Calculated properties

| Crystal | Space group | Method | Result |
|---|---|---|---|
| CuSr8N2 | #12 | r²SCAN+rVV10 | elastic constant (C44) 5.6 GPa; elastic constant (C55) 6.9 GPa; elastic constant (C66) 6.1 GPa; elastic constant (C15) 0.7 GPa; elastic constant (C25) 2.2 GPa; elastic constant (C35) 1.9 GPa |
| Ag4Mg2LaCa | #166 | DFT (r2SCAN) | elastic constant (C11) 63.8 GPa; elastic constant (C12) 49.3 GPa; elastic constant (C13) 47.7 GPa; elastic constant (C33) 75.7 GPa; elastic constant (C44) 9.4 GPa; elastic constant (C14) 5.2 GPa |
| SnCr2Rb3Br9 | #164 | r²SCAN+U+rVV10 | states at the Fermi level 0.093 per eV per atom |
| Pt2MoGe2Si | #26 | DFT (r2SCAN) | interband ε2 (0.5 eV) 20; interband ε2 (0.75 eV) 11; interband ε2 (1 eV) 10; interband ε2 (1.25 eV) 13; interband ε2 (1.5 eV) 19; interband ε2 (2 eV) 19 |
| AlAg2S3 | #44 | DFT (r2SCAN) | energy of formation -0.56 eV per atom |
| GaZr2Si | #38 | DFT (r2SCAN) | elastic constant (C11) 244 GPa; elastic constant (C12) 103 GPa; elastic constant (C13) 55.5 GPa; elastic constant (C22) 207 GPa; elastic constant (C23) 71.3 GPa; elastic constant (C33) 307 GPa |
| FeInAs2O8 | #119 | r²SCAN+U | energy of formation -1.54 eV per atom |
| Sc2BiO2 | #139 | DFT (r2SCAN) | states at the Fermi level 0.11 per eV per atom |